DFT results

DFT-HSE06 gives MoO(SO₄) (No. 2) a largest site-resolved magnetic moment of 1.45 μB, a μ_0M_s of 0.00 T and a magnetic energy difference ΔE = E_other − E_FM (lowest-energy other order) of -8 meV per magnetic atom.

r²SCAN, against HSE06's band edges predicts that Sb on Sn's site in ZrSnO4 (Cmmm) has a donor ionization energy of 0.44 eV and a deepest defect level measured from the nearest band edge of 0.44 eV.

DFT-r2SCAN predicts that MgGe(BO₃)₂ (No. 148) has a formation enthalpy of -2.48 eV atom⁻¹.

DFT-r2SCAN predicts that a CaMn₂F₆(10-11) slab (No. 162) has a specific surface energy of 0.51 J/m2.

DFT-r2SCAN gives a (201)-oriented surface of tetra-auricupride (CuAu) a vacuum work function of 4.83 eV.

DFT-r2SCAN gives a MgPt₆Al₈(10-10) slab (No. 148) a vacuum work function of 4.69 eV.

HSE06 (on a learned potential's structures, which DFT didn't relax again where its forces were small, with any size correction from that potential's own relaxations, and in HSE06's lattice) gives Tm₄N₃S (No. 166) a HSE06 migration barrier of interstitial Cu along the lowest-energy path of 1.106 eV.

DFT-r2SCAN predicts that an Ag₃TaS₄(100) slab (No. 215) has a VBM depth below vacuum of 4.64 eV.

DFT-r2SCAN predicts that Hf₆N₅H (No. 12) (no spin) has a formation enthalpy of -1.61 eV atom⁻¹.

r²SCAN+rVV10 gives GdAuTe₂ (No. 113) a crystal elongation from the Wulff construction of 1, a Wulff shape flatness of 1.21, a percentage area of the main crystallographic form in the equilibrium habit of 32 %, a weighted surface energy of the Wulff shape of 0.53 J/m2, a formation energy of a 5 nm nanoparticle of -0.868 eV atom⁻¹ and a Wadell sphericity of the Wulff polyhedron of 0.94.

DFT-r2SCAN predicts that a Pt₆ZnSb(311) slab (No. 225) has a specific surface energy of 1.58 J/m2.

DFT-r2SCAN gives an Y₆Sb₅Se(10-1) slab (No. 12) a specific surface energy of 0.58 J/m2.

DFT-HSE06 predicts that OsAsSe (No. 14) has a calculated bandgap energy of 1.60 eV.

DFT-PBEsol predicts that Sc₅TaN₆ (No. 12) has a magnetic moment of 0.00 μ_B/atom.

DFT-r2SCAN gives a HoCuAl(10-10) slab (No. 189) a specific surface energy of 1.59 J/m2.

DFT-r2SCAN predicts that Ta₄CoGe (No. 124) has a crystal elongation from the Wulff construction of 1, a Wulff shape flatness of 1.016, a weighted surface energy of the Wulff shape of 2.68 J/m2, a formation energy of a 5 nm nanoparticle of 0.029 eV atom⁻¹ and a Wadell sphericity of the Wulff polyhedron of 0.97.

r²SCAN+rVV10 gives a Sc₄AuGa₃(110) slab (No. 123) a specific surface energy of 1.43 J/m2.

DFT-r2SCAN predicts that Mg₈CoAl₁₅O₃₂ (No. 166) has a rigidity modulus of 106 GPa and a Young's modulus of elasticity of 270 GPa.

DFT-r2SCAN gives Y₇Rh₃ (No. 186) a magnetic moment of 0.03 μ_B/atom.

PBE0 gives MnZr15O32 (P1) (remark: the magnetic order is undecided) a largest site-resolved magnetic moment of 2.67 μB and a μ_0M_s of 0.07 T.

HSEsol predicts that Ag₈Cd₃Zn₁₂Ga₈SnS₃₂ (No. 1) has a calculated bandgap energy of 1.90 eV.

r²SCAN+U gives iron aluminate (No. 141) a theoretical density of 4.26 g/cc and an energy above the convex hull of competing phases of -7 meV/atom. When FeAl2O4 (spinel, Fd-3m) is measured, the density is 4.26 g/cm³ (X-ray density from cell).

DFT-r2SCAN predicts that SrMg₄Ga₂ (No. 65) has a formation enthalpy of -0.27 eV atom⁻¹.

DFT-r2SCAN gives Ca₄ZrTi₃Ge₄O₂₀ (No. 2) a rigidity modulus of 62 GPa and a Young's modulus of elasticity of 158 GPa.